Relaxed structures from a DFT study of an O vacancy near the interface of amorphous La2O3 on amorphous SiO2

They can include metastable forms and reference structures, such as a clean host or a free molecule. Learned potentials proposed many of the starting structures, and made any amorphous part.

A periodic cell (La36O123Si35, charge +1, net moment 1 μB), relaxed in r2SCAN:
194
Lattice="11 0 0 0 11 0 0 0 26.0342" pbc="T T T"
O 0.948 7.967 0.091
O 5.555 8.17 0.172
La 1.146 0.071 0.285
Si 1.361 3.189 0.301
O 7.268 10.897 0.483
O 9.795 0.584 0.793
La 8.688 3.107 0.885
O 0.119 3.985 0.893
O 2.804 3.529 0.954
La 10.285 6.46 1.034
O 3.039 9.996 1.015
La 2.966 7.545 1.472
O 6.242 3.542 1.558
O 5.299 10.932 2.237
O 8.898 5.008 2.434
La 7.082 9.147 2.436
O 1.1 6.408 2.52
O 9.326 8.231 2.467
O 1.092 0.344 2.676
La 6.571 5.553 2.913
O 4.219 6 2.906
O 8.587 2.137 2.991
La 9.932 0.057 3.343
La 2.62 4.392 3.338
La 3.203 10.856 3.383
La 6.345 1.712 3.465
O 3.109 8.602 3.501
O 6.425 7.666 4.11
O 7.669 10.512 4.129
O 3.552 2.37 4.221
La 10.839 7.43 4.369
La 9.416 3.917 4.52
O 6.803 4.126 4.571
O 0.803 4.196 4.884
O 10.38 1.65 5.013
La 4.106 7.36 5.079
O 10.158 9.427 5.343
La 1.568 1.909 5.626
O 3.599 5.104 5.621
O 9.302 6.156 5.623
O 6.395 1.595 5.745
O 2.657 10.81 5.808
O 1.621 7.498 6.013
La 7.728 8.501 6.05
La 5.293 3.564 6.294
La 8.591 0.949 6.413
La 1.572 5.319 6.938
O 5.405 8.211 6.92
La 1.162 9.62 7.028
O 8.83 3.085 7.478
O 7.482 10.374 7.626
O 1.648 2.908 7.676
La 4.987 10.428 7.824
O 10.586 0.317 7.923
La 8.717 5.624 7.994
O 6.249 4.849 8.136
O 8.634 7.885 8.154
O 5.041 1.937 8.331
O 10.942 5.3 8.64
O 2.829 9.723 8.579
O 2.979 5.425 8.886
La 10.635 2.694 9.099
La 4.919 6.821 9.095
La 7.074 2.802 9.276
La 9.287 9.843 9.284
La 3.237 2.924 9.423
O 5.277 9.167 9.803
O 8.9 1.35 10.101
O 8.543 4.444 10.171
La 1.208 6.035 10.525
O 0.225 8.648 10.608
O 1.161 3.629 10.705
O 2.587 1.178 10.868
La 2.729 9.753 10.859
O 3.249 7.276 11.127
O 6.167 6.585 11.152
O 8.512 9.835 11.508
O 6.519 2.329 11.587
O 4.178 3.772 11.55
La 6.377 8.874 11.764
La 8.061 5.322 12.164
La 8.557 1.139 12.32
Si 5.395 3.124 12.431
O 4.745 10.491 12.422
La 1.991 2.555 12.567
O 10.643 6.214 12.668
La 10.316 8.738 12.736
La 4.299 6.082 12.787
O 0.073 1.367 13.072
O 1.968 5.073 13.097
O 1.608 9.632 13.136
O 6.035 4.393 13.195
O 8.915 3.345 13.278
O 4.598 2.039 13.402
O 8.195 7.594 13.372
Si 4.727 0.426 13.712
Si 0.612 5.589 13.813
O 5.697 7.699 13.934
O 9.531 10.647 14.098
O 6.141 0.251 14.543
Si 10.658 0.715 14.514
O 3.377 0.15 14.571
Si 7.159 7.727 14.623
Si 2.11 10.121 14.578
Si 9.557 3.45 14.747
O 10.89 4.402 14.666
O 1.002 6.787 14.893
O 0.914 -0.001 15.288
O 10.021 2.001 15.337
O 3.568 6.218 15.376
O 2.589 8.803 15.423
O 7.401 9.113 15.446
O 8.416 4.088 15.719
O 7.465 6.543 15.688
Si 2.295 7.255 15.745
Si 6.737 10.508 15.876
O 5.758 4.637 16.113
Si 7.325 5.096 16.36
Si 4.318 5.239 16.511
O 7.808 0.463 16.628
O 3.237 4.064 16.817
O 5.494 10.246 16.881
O 2.161 7.136 17.356
O 1.031 2.705 17.654
O 4.569 6.209 17.779
Si 8.278 1.164 18.004
O 7.673 5.176 17.953
O 9.89 1.277 18.132
Si 2.449 3.368 18.055
O 7.611 2.626 18.205
Si 3.451 7.241 18.354
O 3.995 8.736 18.404
Si 5.211 9.778 18.394
O 3.44 2.252 18.665
Si 10.806 2.485 18.706
O 9.863 3.808 18.825
Si 8.243 3.969 18.872
O 6.55 9.087 19.033
O 2.013 4.485 19.147
O 4.775 0.053 19.282
O 7.773 0.344 19.286
Si 3.757 1.165 19.818
O 3.099 6.743 19.823
Si 7.597 9.911 19.962
O 0.408 2.149 20.186
O 9.054 9.248 20.186
O 2.399 0.451 20.336
O 7.793 4.164 20.415
Si 2.507 5.358 20.396
O 4.463 1.965 21.045
Si 1.075 0.99 21.114
O 0.314 8.229 21.111
O 3.619 4.501 21.159
Si 10.223 9.403 21.316
O 10.976 10.826 21.263
O 1.369 5.838 21.439
O 6.851 10.156 21.369
Si 4.411 3.331 21.899
Si 7.464 3.907 21.966
Si 1.315 7.351 22.021
O 2.822 8.015 22.057
O 5.866 3.9 22.227
O 1.593 1.581 22.542
O 8.004 2.459 22.481
O 9.464 9.251 22.723
Si 6.229 10.2 22.818
O 8.052 5.083 22.898
O 4.671 9.749 22.92
Si 3.851 8.37 23.235
O 3.705 3.038 23.341
O 6.253 0.686 23.479
O 0.833 7.332 23.564
O 4.971 7.273 23.63
Si 7.473 1.742 23.843
Si 2.432 2.098 23.834
O 7.075 9.234 23.804
Si 8.63 8.781 23.991
O 8.72 7.207 24.226
O 0.796 9.943 24.337
Si 8.104 5.717 24.384
O 8.706 0.889 24.475
Si 1.297 8.479 24.642
O 2.985 8.55 24.599
O 1.449 3.107 24.681
O 3.075 1.062 24.892
O 6.925 2.76 24.942
O 6.598 5.867 25.055
Si 5.327 6.915 25.199
O 9.15 9.438 25.377
O 9.003 4.989 25.462
La 4.911 3.759 25.794
O 4.187 5.971 25.834
Si 8.706 10.946 25.827
La 4.881 10.563 25.949

A periodic cell (La36O123Si35, charge +2), relaxed in r2SCAN:
194
Lattice="11 0 0 0 11 0 0 0 26.0342" pbc="T T T"
Si 1.374 3.554 0.091
O 1.016 7.638 0.093
La 4.924 10.411 0.065
O 5.549 8.072 0.18
La 1.284 0.298 0.298
O 7.324 10.905 0.59
O 9.895 0.511 0.734
La 8.606 3.058 0.847
O 2.777 3.58 0.773
O 0.058 3.871 0.827
La 10.18 6.503 1.103
O 2.972 9.956 1.077
O 6.167 3.469 1.493
La 2.944 7.382 1.508
O 8.801 5.004 2.347
O 5.304 10.664 2.42
O 1.013 6.235 2.54
O 1.24 0.818 2.578
O 9.524 8.313 2.563
La 7.245 9.124 2.579
O 8.553 2.094 2.886
La 6.503 5.463 2.898
O 4.171 5.906 2.917
La 10.059 0.142 3.288
La 2.736 4.064 3.401
La 6.262 1.661 3.461
La 3.075 10.734 3.522
O 2.733 8.405 3.565
O 3.926 2.22 3.973
O 6.423 7.611 4.09
La 0.279 7.641 4.289
La 9.559 3.965 4.412
O 7.926 10.328 4.394
O 6.928 4.147 4.611
O 1.003 3.747 4.906
O 0.376 9.922 4.867
O 10.166 1.695 5.029
La 4.063 7.255 5.081
O 3.61 4.987 5.576
O 6.328 1.545 5.737
O 10.015 5.903 5.678
La 1.268 1.598 5.885
O 3.02 10.774 5.986
O 1.84 7.417 6.158
La 7.475 8.587 6.175
La 5.368 3.591 6.323
La 8.481 1.057 6.486
La 1.473 5.184 6.855
O 5.308 8.236 6.91
La 1.333 9.52 7.11
O 8.779 3.169 7.535
O 10.644 0.274 7.716
O 7.413 10.378 7.67
O 1.532 2.843 7.763
La 4.887 10.596 7.769
La 8.828 5.673 7.889
O 8.919 7.999 7.891
O 6.316 4.986 8.083
O 5.062 2.066 8.332
O 10.953 5.282 8.666
O 2.805 10.052 8.688
O 2.951 5.401 8.859
La 4.866 6.836 9.117
La 10.588 2.846 9.24
La 9.378 9.897 9.242
La 7.066 2.959 9.329
La 3.193 2.941 9.465
O 5.202 9.17 9.802
O 8.892 1.386 10.067
O 8.61 4.536 10.156
La 1.235 6.087 10.516
O 0.221 8.69 10.553
O 1.171 3.686 10.768
La 2.809 9.839 10.936
O 2.629 1.247 10.99
O 6.182 6.611 11.131
O 3.251 7.295 11.111
O 8.536 9.855 11.452
O 6.541 2.403 11.612
O 4.197 3.829 11.558
La 6.391 8.904 11.714
La 8.078 5.378 12.18
La 8.543 1.154 12.308
O 4.81 10.558 12.423
Si 5.407 3.187 12.453
O 10.651 6.262 12.65
La 2.005 2.618 12.657
La 10.322 8.775 12.708
La 4.302 6.128 12.808
O 0.057 1.418 13.047
O 1.976 5.131 13.127
O 1.605 9.669 13.136
O 6.042 4.461 13.215
O 8.902 3.374 13.257
O 4.62 2.1 13.426
O 8.206 7.626 13.365
Si 4.753 0.484 13.72
Si 0.603 5.641 13.813
O 5.704 7.746 13.903
O 9.534 10.681 14.072
O 3.381 0.195 14.541
Si 10.649 0.763 14.491
O 6.154 0.309 14.564
O 10.865 4.45 14.648
Si 7.158 7.76 14.609
Si 2.107 10.174 14.573
Si 9.535 3.488 14.732
O 0.976 6.847 14.889
O 0.917 0.071 15.267
O 10.005 2.04 15.32
O 3.55 6.285 15.386
O 2.575 8.861 15.427
O 7.401 9.142 15.431
O 8.386 4.121 15.7
O 7.442 6.573 15.68
Si 2.267 7.315 15.744
Si 6.74 10.531 15.879
O 5.72 4.691 16.129
Si 7.298 5.126 16.356
Si 4.286 5.306 16.53
O 7.829 0.45 16.642
O 3.191 4.141 16.835
O 5.488 10.268 16.873
O 2.118 7.197 17.353
O 0.986 2.792 17.687
O 4.525 6.275 17.802
Si 8.281 1.164 18.012
O 7.643 5.176 17.954
O 9.89 1.304 18.141
Si 2.423 3.421 18.069
O 7.587 2.617 18.182
Si 3.401 7.315 18.354
O 3.945 8.811 18.404
Si 5.188 9.819 18.387
O 3.411 2.271 18.618
Si 10.774 2.519 18.74
O 9.803 3.816 18.908
Si 8.18 3.96 18.878
O 6.508 9.111 19.041
O 2.036 4.493 19.221
O 4.789 0.115 19.27
O 7.794 0.345 19.304
Si 3.725 1.194 19.776
O 3.019 6.832 19.822
Si 7.556 9.921 19.977
O 0.392 2.145 20.212
O 8.985 9.206 20.227
O 2.38 0.436 20.266
O 7.649 4.105 20.408
Si 2.541 5.42 20.422
O 4.355 2.018 21.036
Si 1.059 0.936 21.064
O 3.758 4.648 21.136
O 0.248 8.176 21.113
O 10.967 10.772 21.214
Si 10.177 9.37 21.32
O 6.803 10.192 21.378
O 1.422 5.833 21.517
Si 4.373 3.382 21.884
Si 7.436 3.814 21.97
Si 1.29 7.367 22.039
O 2.774 8.074 22.072
O 8.016 2.363 22.442
O 5.849 3.78 22.362
O 1.6 1.435 22.534
O 9.473 9.304 22.768
Si 6.186 10.203 22.829
O 8.074 4.974 22.883
O 4.631 9.763 22.937
Si 3.812 8.39 23.249
O 3.533 3.14 23.282
O 6.227 0.677 23.518
O 4.92 7.271 23.621
O 0.794 7.391 23.573
Si 7.51 1.665 23.822
Si 2.459 2 23.77
O 7.035 9.219 23.795
Si 8.588 8.753 23.974
O 8.668 7.169 24.078
Si 8.108 5.678 24.334
O 8.701 0.768 24.468
O 2.96 8.572 24.625
O 1.305 2.809 24.708
O 0.705 9.882 24.681
O 3.215 1.077 24.847
Si 1.287 8.415 24.752
O 7.032 2.735 24.911
O 6.579 5.807 24.978
Si 5.308 6.854 25.164
O 9.045 9.312 25.429
O 9.012 5.016 25.452
La 5.002 3.698 25.635
O 4.18 5.879 25.781
Si 8.737 10.867 25.852

A periodic cell (La36O123Si35, charge +2), relaxed in r2SCAN:
194
Lattice="11 0 0 0 11 0 0 0 26.0342" pbc="T T T"
O 1.267 7.642 0.036
O 5.437 7.984 0.192
O 6.948 10.515 0.212
Si 1.411 2.441 0.678
La 8.664 2.896 0.92
La 0.2 9.778 0.864
O 9.327 0.325 0.99
La 10.603 5.929 0.953
O 2.791 3.211 1.155
O 0.121 3.282 1.205
O 1.462 0.914 1.274
La 3.209 7.141 1.459
O 6.237 3.448 1.628
O 4.804 0.17 1.787
O 9.95 7.923 1.959
O 9.01 4.886 2.383
La 6.268 9.228 2.39
O 1.353 6.163 2.568
La 6.706 5.516 2.837
O 4.318 5.832 2.919
O 3.951 8.787 2.999
O 8.464 2.113 3.112
O 0.84 9.752 3.106
La 2.855 10.969 3.249
La 2.649 4.221 3.444
La 9.629 0.035 3.507
La 6.197 1.774 3.52
O 7.334 10.546 3.854
O 6.483 7.588 4.071
La 10.939 7.626 4.104
O 3.412 2.151 4.267
La 9.489 3.928 4.516
O 6.831 4.148 4.561
O 10.397 1.59 4.995
O 0.884 4.035 5.02
La 4.155 7.397 5.012
O 9.77 9.42 5.277
O 3.68 5.127 5.643
O 9.414 6.164 5.562
O 2.551 10.693 5.652
O 6.428 1.646 5.798
O 1.754 7.524 5.796
La 1.494 1.833 5.898
La 7.754 8.459 6.007
La 5.412 3.68 6.372
La 8.617 1.041 6.535
La 1.614 5.375 6.902
O 5.341 8.23 6.869
La 1.228 9.529 7.03
O 8.891 3.165 7.48
O 7.508 10.393 7.612
O 10.704 0.283 7.793
O 1.647 3.002 7.814
La 5.08 10.478 7.821
La 8.806 5.679 7.951
O 6.342 4.933 8.166
O 8.676 7.919 8.153
O 5.092 2.019 8.358
O 2.861 9.823 8.535
O 0.016 5.402 8.644
O 3.033 5.52 8.865
La 4.968 6.888 9.103
La 10.665 2.885 9.238
La 7.126 2.873 9.318
La 9.361 9.853 9.264
La 3.294 3.012 9.476
O 5.324 9.231 9.791
O 8.939 1.373 10.046
O 8.678 4.451 10.173
La 1.277 6.152 10.532
O 0.272 8.667 10.569
O 1.223 3.728 10.759
La 2.795 9.843 10.849
O 2.639 1.257 10.903
O 3.323 7.356 11.134
O 6.238 6.636 11.16
O 8.564 9.856 11.483
O 6.583 2.402 11.603
O 4.236 3.837 11.594
La 6.426 8.909 11.788
La 8.126 5.373 12.173
La 8.613 1.175 12.299
O 4.788 10.545 12.402
Si 5.462 3.187 12.465
La 2.052 2.617 12.624
O 10.673 6.255 12.63
La 10.353 8.774 12.732
La 4.347 6.133 12.813
O 0.113 1.426 13.053
O 2 5.128 13.116
O 1.631 9.695 13.08
O 6.101 4.46 13.218
O 8.929 3.377 13.287
O 4.677 2.087 13.422
O 8.249 7.622 13.418
Si 4.762 0.466 13.705
Si 0.627 5.641 13.798
O 5.751 7.72 13.955
O 9.56 10.702 14.057
O 3.377 0.227 14.518
Si 10.691 0.763 14.493
Si 2.137 10.167 14.528
O 6.14 0.227 14.56
O 10.883 4.475 14.661
Si 7.204 7.738 14.669
Si 9.57 3.491 14.76
O 1.005 6.871 14.843
O 0.934 0.016 15.257
O 10.075 2.047 15.325
O 2.661 8.84 15.328
O 3.562 6.233 15.371
O 7.429 9.125 15.494
O 8.423 4.093 15.75
O 7.496 6.552 15.74
Si 2.31 7.312 15.693
Si 6.77 10.531 15.9
O 5.753 4.678 16.14
Si 7.33 5.098 16.405
O 7.873 0.528 16.539
Si 4.305 5.269 16.531
O 3.243 4.076 16.84
O 5.584 10.311 16.981
O 2.137 7.245 17.296
O 1.004 2.768 17.691
O 4.521 6.267 17.784
Si 8.331 1.145 17.957
O 7.641 5.118 18.009
O 9.93 1.309 18.105
Si 2.465 3.344 18.066
O 7.594 2.554 18.266
Si 3.405 7.327 18.317
O 3.984 8.809 18.404
Si 5.24 9.807 18.473
O 3.427 2.176 18.627
Si 10.8 2.505 18.761
O 9.799 3.779 18.973
Si 8.171 3.909 18.956
O 7.893 0.173 19.146
O 6.521 9.015 19.128
O 2.077 4.423 19.205
O 4.829 0.071 19.4
O 2.948 6.818 19.75
Si 3.74 1.166 19.855
Si 7.698 9.806 19.92
O 0.417 2.115 20.224
O 9.123 9.073 20.164
O 2.397 0.405 20.348
Si 2.579 5.381 20.373
O 7.608 4.07 20.478
O 0.484 8.182 21.026
Si 1.067 0.927 21.127
O 4.307 2.052 21.097
O 3.853 4.697 21.062
O 10.968 10.751 21.205
Si 10.32 9.282 21.253
O 7.091 10.213 21.358
O 1.455 5.756 21.48
Si 4.276 3.427 21.95
Si 7.34 3.825 22.048
Si 1.445 7.297 21.968
O 2.988 7.862 22.03
O 7.923 2.384 22.549
O 5.765 3.768 22.461
O 1.535 1.418 22.607
O 9.682 9.063 22.719
O 4.873 9.517 22.784
Si 6.412 10.021 22.759
O 7.989 5.014 22.929
O 3.268 3.307 23.23
Si 4.058 8.168 23.165
O 6.301 0.452 23.524
O 0.975 7.387 23.512
O 5.101 7.035 23.625
O 7.239 8.953 23.65
Si 7.41 1.627 23.886
Si 2.38 2.034 23.855
Si 8.793 8.574 23.938
O 8.975 7.022 24.277
Si 8.228 5.574 24.426
O 3.222 8.517 24.54
O 8.654 0.819 24.562
O 3.57 1.232 24.619
Si 1.557 8.382 24.652
O 1.044 9.866 24.739
O 1.381 2.511 25.039
O 6.804 2.556 25.028
O 6.806 5.843 25.213
Si 5.424 6.71 25.211
O 9.175 9.371 25.31
O 9.135 4.695 25.39
La 4.697 10.571 25.604
O 4.282 5.716 25.784
Si 8.447 10.764 25.797
La 4.777 3.43 25.91

A periodic cell (La36O123Si35, charge +2), relaxed in HSE06:
194
Lattice="11 0 0 0 11 0 0 0 26.0342" pbc="T T T"
O 6.742 10.467 0.073
O 1.068 8.097 0.153
Si 1.76 2.343 0.442
O 5.485 7.904 0.358
La 0.3 10.694 0.375
O 2.408 0.817 0.681
O 0.238 2.244 0.973
La 8.773 2.919 0.953
La 10.263 6.507 1.013
O 9.045 0.248 1.103
O 2.78 3.403 1.099
La 3.073 7.154 1.415
O 6.27 3.487 1.605
O 4.947 0.171 2.013
O 9.098 4.802 2.394
O 9.321 7.862 2.425
La 6.263 9.201 2.43
O 1.152 6.256 2.463
O 0.708 10.267 2.553
La 6.681 5.542 2.845
O 4.233 5.856 2.905
O 3.845 8.747 2.961
O 8.459 2.068 3.106
La 2.833 10.934 3.21
La 2.564 4.266 3.421
La 6.246 1.752 3.488
La 9.623 10.847 3.506
O 7.327 10.423 4.034
O 6.345 7.551 4.138
O 3.126 2.144 4.156
La 10.724 7.338 4.319
La 9.394 3.825 4.529
O 6.809 4.161 4.521
O 10.3 1.536 5.02
O 0.786 4.093 4.986
La 4.091 7.373 4.981
O 9.869 9.26 5.314
O 2.304 10.664 5.514
O 3.651 5.084 5.621
O 9.287 6.069 5.608
O 6.386 1.7 5.761
La 1.401 1.837 5.823
O 1.652 7.459 5.839
La 7.637 8.522 5.987
La 5.443 3.723 6.376
La 8.548 1.041 6.545
La 1.628 5.318 6.94
O 5.254 8.261 6.869
La 1.135 9.512 7.012
O 8.814 3.148 7.505
O 7.434 10.391 7.612
O 10.578 0.177 7.795
O 1.585 2.959 7.803
La 5.035 10.449 7.881
La 8.771 5.703 7.976
O 8.586 7.924 8.12
O 6.337 4.971 8.162
O 5.091 2.065 8.352
O 2.795 9.92 8.518
O 0 5.399 8.642
O 3.03 5.48 8.866
La 4.939 6.862 9.128
La 10.618 2.922 9.239
La 7.099 2.901 9.337
La 9.29 9.832 9.251
La 3.248 2.956 9.454
O 5.239 9.22 9.82
O 8.917 1.413 10.055
O 8.652 4.486 10.183
La 1.264 6.128 10.544
O 0.224 8.657 10.561
O 1.204 3.718 10.75
La 2.774 9.843 10.83
O 2.64 1.238 10.907
O 3.285 7.323 11.126
O 6.205 6.644 11.16
O 4.229 3.829 11.55
O 8.516 9.87 11.48
O 6.576 2.404 11.607
La 6.41 8.907 11.796
La 8.098 5.378 12.181
La 8.609 1.194 12.286
Si 5.44 3.189 12.441
O 4.817 10.545 12.428
La 2.049 2.62 12.605
O 10.708 6.281 12.642
La 10.337 8.788 12.7
La 4.336 6.131 12.811
O 0.103 1.482 13.047
O 2.009 5.119 13.132
O 1.61 9.732 13.057
O 6.068 4.468 13.192
O 8.909 3.401 13.276
O 4.653 2.102 13.402
O 8.256 7.605 13.397
Si 4.769 0.489 13.711
Si 0.641 5.649 13.815
O 5.77 7.7 13.936
O 9.575 10.725 14.017
O 3.374 0.244 14.5
Si 10.684 0.795 14.471
Si 2.123 10.2 14.502
O 6.153 0.31 14.579
O 10.873 4.483 14.65
Si 9.556 3.511 14.745
Si 7.22 7.75 14.651
O 1.026 6.854 14.881
O 0.932 0.06 15.233
O 10.032 2.058 15.306
O 2.634 8.873 15.298
O 3.594 6.303 15.394
O 7.444 9.171 15.409
O 8.415 4.135 15.725
Si 2.321 7.353 15.707
O 7.522 6.605 15.762
Si 6.755 10.538 15.891
O 5.774 4.754 16.184
Si 7.36 5.146 16.422
Si 4.324 5.346 16.561
O 7.814 0.463 16.69
O 3.247 4.17 16.853
O 5.503 10.229 16.864
O 2.165 7.338 17.311
O 1.06 2.795 17.681
O 4.518 6.326 17.828
O 7.719 5.135 18.013
Si 8.354 1.138 18.053
O 9.961 1.31 18.066
Si 2.507 3.39 18.068
O 7.65 2.572 18.317
Si 3.41 7.39 18.357
Si 5.304 9.822 18.407
O 3.499 2.208 18.525
O 4.041 8.841 18.508
Si 10.856 2.482 18.73
O 9.889 3.777 18.94
O 6.672 9.097 18.943
Si 8.27 3.932 18.956
O 4.962 0.14 19.281
O 2.144 4.41 19.274
O 8.013 0.259 19.352
Si 3.861 1.214 19.746
O 2.895 6.885 19.772
Si 7.731 9.809 19.95
O 0.467 2.039 20.174
O 2.538 0.431 20.256
O 9.161 9.097 20.257
Si 2.684 5.417 20.392
O 7.795 4.132 20.496
O 4.458 2.136 20.942
O 4.084 4.814 20.909
Si 1.201 0.89 21.058
O 0.47 8.069 21.174
O 0.155 10.669 21.204
Si 10.386 9.263 21.325
O 6.891 9.974 21.311
O 1.646 5.727 21.602
Si 4.467 3.516 21.779
Si 7.523 3.861 22.055
Si 1.505 7.258 22.106
O 3.001 7.946 22.173
O 5.934 3.776 22.378
O 1.718 1.441 22.498
O 8.147 2.454 22.594
O 9.721 9.131 22.793
Si 6.396 10.061 22.802
O 3.389 3.442 22.99
O 8.109 5.056 22.971
O 4.838 9.646 23.046
Si 4.046 8.261 23.334
O 6.454 0.562 23.367
Si 2.622 2.145 23.644
O 5.122 7.142 23.73
O 1.036 7.316 23.663
O 7.265 9.011 23.67
Si 7.537 1.669 23.878
Si 8.796 8.627 23.978
O 3.86 1.409 24.396
O 8.955 7.078 24.358
O 1.1 9.98 24.368
Si 8.261 5.6 24.477
O 8.682 0.786 24.651
Si 1.501 8.495 24.686
O 3.193 8.522 24.732
O 1.654 2.625 24.85
O 6.947 2.628 25.007
O 6.793 5.804 25.211
Si 5.439 6.729 25.289
O 9.151 9.381 25.39
O 9.18 4.812 25.505
O 4.268 5.731 25.781
La 4.444 10.727 25.75
Si 8.272 10.713 25.84
La 4.93 3.531 25.851

A periodic cell (La36O123Si35, charge +2), relaxed in HSE06:
194
Lattice="11 0 0 0 11 0 0 0 26.0342" pbc="T T T"
O 1.3 7.639 0.048
O 5.387 8.002 0.201
O 6.914 10.511 0.223
Si 1.392 2.435 0.661
La 0.163 9.762 0.849
La 8.655 2.915 0.903
O 9.3 0.305 1.008
La 10.621 5.914 0.962
O 1.439 0.907 1.24
O 2.756 3.215 1.163
O 0.091 3.268 1.168
La 3.204 7.115 1.485
O 6.214 3.457 1.632
O 4.738 0.127 1.766
O 9.993 7.885 1.943
O 8.999 4.89 2.374
La 6.193 9.239 2.394
O 1.355 6.144 2.576
La 6.695 5.517 2.835
O 4.312 5.81 2.942
O 3.901 8.758 3.038
O 8.453 2.145 3.074
O 0.767 9.789 3.093
La 2.801 10.964 3.229
La 9.577 0.06 3.506
La 6.222 1.789 3.513
La 2.632 4.209 3.463
O 7.28 10.605 3.765
O 6.459 7.59 4.066
La 10.938 7.662 4.094
O 3.263 2.108 4.237
La 9.469 3.948 4.493
O 6.848 4.171 4.555
O 10.3 1.619 5.025
O 0.865 4.037 5.029
La 4.161 7.367 5.018
O 9.681 9.389 5.19
O 9.376 6.177 5.567
O 2.44 10.7 5.626
O 3.699 5.087 5.657
O 6.467 1.688 5.775
O 1.757 7.497 5.811
La 1.427 1.824 5.885
La 7.756 8.422 6.01
La 5.478 3.709 6.394
La 8.609 1.056 6.601
La 1.643 5.351 6.904
O 5.318 8.227 6.886
La 1.277 9.503 7.064
O 8.868 3.17 7.539
O 7.506 10.356 7.602
O 10.682 0.165 7.761
O 1.624 2.969 7.823
La 8.84 5.687 7.948
La 5.125 10.43 7.877
O 8.695 7.907 8.147
O 6.384 4.973 8.168
O 5.144 2.066 8.364
O 0.043 5.394 8.645
O 2.894 9.846 8.562
O 3.055 5.501 8.865
La 4.982 6.862 9.131
La 10.667 2.944 9.264
La 9.369 9.822 9.255
La 7.141 2.921 9.354
La 3.291 2.965 9.455
O 5.342 9.202 9.817
O 8.965 1.399 10.033
O 8.7 4.487 10.2
La 1.315 6.134 10.535
O 0.28 8.667 10.564
O 1.255 3.727 10.758
O 2.662 1.237 10.899
La 2.812 9.834 10.865
O 3.334 7.326 11.141
O 6.246 6.631 11.181
O 8.565 9.854 11.473
O 6.608 2.367 11.614
O 4.268 3.807 11.559
La 6.449 8.897 11.805
La 8.139 5.378 12.195
La 8.657 1.181 12.27
Si 5.478 3.16 12.449
O 4.805 10.516 12.421
La 2.085 2.611 12.607
O 10.709 6.261 12.624
La 10.363 8.774 12.709
La 4.375 6.11 12.813
O 0.147 1.458 13.057
O 2.019 5.11 13.123
O 1.623 9.698 13.074
O 6.109 4.439 13.195
O 8.933 3.378 13.282
O 4.68 2.072 13.405
O 8.273 7.617 13.424
Si 4.764 0.455 13.708
Si 0.647 5.635 13.796
O 5.781 7.69 13.949
O 9.593 10.716 14.011
O 3.367 0.228 14.5
Si 10.709 0.776 14.478
Si 2.131 10.167 14.52
O 6.123 0.23 14.585
O 10.88 4.482 14.651
Si 7.226 7.734 14.673
Si 9.575 3.494 14.752
O 1.025 6.857 14.845
O 0.935 0.017 15.252
O 10.075 2.048 15.312
O 2.659 8.84 15.312
O 3.579 6.241 15.376
O 7.432 9.133 15.479
O 8.43 4.101 15.741
Si 2.323 7.314 15.69
O 7.523 6.56 15.752
Si 6.768 10.529 15.91
O 5.768 4.703 16.149
Si 7.349 5.105 16.413
O 7.87 0.527 16.545
Si 4.316 5.281 16.54
O 3.26 4.084 16.845
O 5.595 10.289 16.994
O 2.147 7.262 17.29
O 1.014 2.776 17.689
O 4.519 6.276 17.793
Si 8.344 1.143 17.958
O 7.663 5.109 18.013
O 9.941 1.315 18.092
Si 2.477 3.343 18.061
O 7.611 2.548 18.282
Si 3.404 7.333 18.322
O 3.992 8.808 18.424
Si 5.247 9.803 18.487
O 3.432 2.164 18.603
Si 10.812 2.503 18.757
O 9.814 3.775 18.977
Si 8.19 3.904 18.966
O 7.921 0.16 19.139
O 6.527 9.016 19.145
O 2.096 4.41 19.211
O 4.837 0.076 19.397
O 2.926 6.819 19.743
Si 3.749 1.173 19.842
Si 7.709 9.807 19.926
O 0.423 2.104 20.216
O 9.126 9.068 20.178
O 2.412 0.415 20.345
Si 2.578 5.382 20.372
O 7.637 4.069 20.488
Si 1.079 0.925 21.122
O 4.312 2.075 21.069
O 3.857 4.717 21.064
O 0.471 8.166 21.051
O 10.992 10.74 21.192
Si 10.325 9.284 21.261
O 7.098 10.234 21.353
O 1.452 5.747 21.477
Si 4.281 3.439 21.934
Si 1.443 7.284 21.977
O 2.982 7.856 22.024
Si 7.347 3.832 22.055
O 5.77 3.775 22.437
O 1.541 1.416 22.602
O 7.918 2.393 22.575
O 9.685 9.104 22.728
Si 6.411 10.027 22.745
O 4.877 9.514 22.753
O 7.98 5.022 22.94
O 3.274 3.305 23.209
Si 4.048 8.182 23.154
O 6.295 0.448 23.523
O 0.996 7.361 23.527
O 5.072 7.047 23.64
O 7.234 8.956 23.63
Si 2.384 2.043 23.845
Si 7.383 1.637 23.9
Si 8.786 8.594 23.929
O 8.986 7.041 24.24
Si 8.226 5.609 24.424
O 3.213 8.566 24.516
O 8.62 0.845 24.605
O 3.567 1.247 24.619
Si 1.558 8.374 24.658
O 0.999 9.836 24.739
O 1.387 2.529 25.023
O 6.755 2.56 25.03
O 6.816 5.913 25.213
Si 5.41 6.73 25.22
O 9.138 9.381 25.312
O 9.118 4.734 25.4
La 4.678 10.575 25.588
O 4.299 5.712 25.805
Si 8.41 10.767 25.816
La 4.746 3.43 25.938
